{"compound": "SnGeSi2O8", "space_group": "Immm, No. 71", "method": "DFT (PBEsol)", "energy of formation [eV per atom]": -2.20}